Ti₂NbC₃ in P3̄m1; r²SCAN; mass density 5.91 g/cc; energy above the convex hull of competing phases 10 meV per atom; crystal binding energy relative to isolated atoms 7.33 eV/atom; Fermi-level density of states 0.26 per eV per atom
Ta₂Ni₇ in C2/m, (111̄)-oriented surface, without spin polarization; r²SCAN; γ_surf 2.72 J m-2
Co₂Al₅ in P6₃/mmc; r²SCAN; rms Fermi velocity 4.68 10⁵ m/s; a-axis plasma frequency 2.47 eV; b-axis plasma frequency 2.47 eV; plasma frequency ω_p along c 1.77 eV
NbAuAl2 in P4/mmm, (102) surface, slab: large; r²SCAN; r²SCAN adsorption energy of H -0.66 eV